First-principles data

With r2SCAN+rVV10, we obtain for a shorted capacitor of tetragonal (P4mm) BaTiO3 (001) between Pt(001) electrodes (16 cation planes thick, ending in TiO2 below and BaO above, fcc Pt strained to fit the film, abrupt single-domain model, polarized toward the top interface, reached by spontaneous reversal from the opposite polarity, planes counted from the interface that the polarization points away from) (remark: not checked against measurements) an average cation Bader charge in cation layer 13 of 2.28 e, an average cation Bader charge in cation layer 14 of 1.57 e, an average cation Bader charge in cation layer 15 of 2.27 e and an average cation Bader charge in cation layer 16 of 1.54 e.